Calculated properties

At the r2SCAN level, the (105) Co<sub>5</sub>Ti<sub>4</sub>Mg surface (P4/mmm) shows a work function φ of 4.3 eV.
According to r2SCAN, the (001) surface of LaTi2Ir2 (I4/mmm) has a work function φ of 2.8 eV.
According to r2SCAN, the (131) surface of HfNb2C2 (C2/c) has a work function φ of 3.8 eV.
According to r2SCAN, the (111) L12 PtCo<sub>3</sub> surface has a work function φ of 5.0 eV.
At the r2SCAN level, the (100) InLa<sub>2</sub>Ge<sub>2</sub> surface (P4/mbm) shows a work function φ of 3.5 eV.
At the r2SCAN level, the (221) Pt<sub>3</sub>Fe<sub>5</sub> surface (Cmmm) shows a work function φ of 4.8 eV.
According to r2SCAN, the (100) surface of cubic perovskite BaNbO3 (Pm-3m) has a work function φ of 1.8 eV.
At the r2SCAN level, the (201) GaNb<sub>3</sub>Si surface (Cmmm) shows a work function φ of 4.4 eV.
At the r2SCAN level, the (100) Au<sub>3</sub>Pd<sub>7</sub> surface (C2/m) shows a work function φ of 5.0 eV.
According to r2SCAN, the (111) Ni surface (Fm-3m) has a work function φ of 4.9 eV. Experimentally, the (111) surface of Ni (Fm-3m) has a work function of 5.35 eV (fcc, single crystal, (111) face, photoemission).
According to r2SCAN, the (112) surface of ScCu2Si2 (I4/mmm) has a work function φ of 4.6 eV.
At the r2SCAN level, the (10-13) ZnEuSi surface (P6<sub>3</sub>/mmc) shows a work function φ of 3.2 eV.